InGaBr₆ in C2 was studied in mTASK, where its directionally averaged hole effective mass (harmonic mean) equals 1.774 mₑ.
Within PBEsol, CaP4 in P21/c (remark: doubtful: the gap is so narrow that the bands may be inverted) is found to have a directionally averaged hole effective mass (harmonic mean) of 0.534 mₑ.
TlIn₄Cl₂Br₃ in C2/m was studied in PBEsol (remark: doubtful), where its directionally averaged hole effective mass (harmonic mean) equals 0.271 mₑ.
W₄Se₅Te₃ in P3m1 was studied in optB86b-vdW (remark: doubtful), where its directionally averaged hole effective mass (harmonic mean) equals 1.247 mₑ.
cubic perovskite CsHgF₃ (ε_biax = -3.6% in the (111) plane) was studied in PBEsol+D3(BJ) (remark: doubtful), where its directionally averaged hole effective mass (harmonic mean) equals 0.763 mₑ.
Si2Sb2Te5Se in P1 was studied in r2SCAN+D3(BJ), where its directionally averaged hole effective mass (harmonic mean) equals 0.674 mₑ, its highest Γ-point phonon frequency of the simulation cell equals 506.6 cm⁻¹ and its mixing energy relative to SiSbTe₃ and SiSbSe₃ in the R3̄ structure equals 3.364 meV per atom.
MgPb3Sn2Te6 in P3m1 was studied in PBEsol, where its directionally averaged hole effective mass (harmonic mean) equals 0.092 mₑ, its modulus of rigidity (Hill average) equals 25.94 GPa, its E_Hill equals 65.59 GPa, its elastic tensor component C11 equals 78.30 GPa and its elastic tensor component C12 equals 25.01 GPa.
MgCd₂ZnTe₄ in R3m was studied in LDA, where its directionally averaged hole effective mass (harmonic mean) equals 0.204 mₑ.
Ra2YBiO6 in C2/m was studied in PBEsol (remark: doubtful), where its directionally averaged hole effective mass (harmonic mean) equals 1.483 mₑ.
Sn₇S₂SeTe₄ in R3m was studied in r2SCAN (remark: doubtful: the gap is so narrow that the bands may be inverted), where its directionally averaged hole effective mass (harmonic mean) equals 1.146 mₑ.
Within PBEsol, Hf₂PbGeO₈ in Cmmm is found to have a directionally averaged hole effective mass (harmonic mean) of 1.852 mₑ, a modulus of rigidity (Hill average) of 92.13 GPa, an E_Hill of 239.4 GPa, a ν (Hill average) of 0.299 and a longitudinal sound speed in the polycrystalline material of 6.040 km/s.
Within r2SCAN, LaInSe₂ in Amm2 (remark: doubtful: the gap is so narrow that the bands may be inverted) is found to have a directionally averaged hole effective mass (harmonic mean) of 0.354 mₑ.
NaLaScNbO₆ in R3 was studied in optB88-vdW, where its directionally averaged hole effective mass (harmonic mean) equals 2.109 mₑ.
PoGa₂Se₄ in I4/m was studied in TASK, where its directionally averaged hole effective mass (harmonic mean) equals 0.997 mₑ.
Within PBEsol, Ca₃Sn₂PbTe₆ in C2/m is found to have a directionally averaged hole effective mass (harmonic mean) of 0.066 mₑ, a modulus of rigidity (Hill average) of 24.56 GPa, an E_Hill of 62.08 GPa, a highest Γ-point phonon frequency of the simulation cell of 165.3 cm⁻¹, a mixing energy relative to CaSnTe₂ and CaPbTe₂ in the P4/mmm structure of 0.260 meV per atom and a ν (Hill average) of 0.264.
Ag₂SiS₃ in C2/c was studied in r2SCAN (remark: doubtful), where its directionally averaged hole effective mass (harmonic mean) equals 1.613 mₑ.